{"formula": "amorphous InGaZnO4 (cooled at 3 K/ps)", "case": "O atom (neighbours Ga at 1.88 Å (which has 4 O), Ga at 2.00 Å (5 O), In at 2.18 Å (5 O), In at 2.28 Å (5 O); 2.24 Å from the defect) at an O vacancy (charge 0; the missing O was bonded to 3 In; nearest metals In at 1.7 Å, In at 2.1 Å, In at 2.4 Å, Ga at 2.9 Å and Ga at 3.5 Å)", "xc": "LAK on r2SCAN geometries", "remark": "such values missed their lab check; a learned potential made the glass", "NQCC C_Q for ¹⁷O [MHz]": -2.62, "asymmetry parameter η of the electric field gradient tensor": 0.36}